Q: What does DFT-r2SCAN give for Mg2Ir5ZnB2 (P4/mbm, No. 127)?
A: The maximum phonon frequency is 693 cm-1, the centroid of the phonon DOS is 240 cm-1, the T_D derived from the average phonon frequency is 461 K, the maximum phonon gap is 61 cm-1, the zero-point vibrational energy is 44.7 meV/atom and the specific isochoric heat capacity c_v at T = 298 K is 0.198 J g⁻¹ K⁻¹.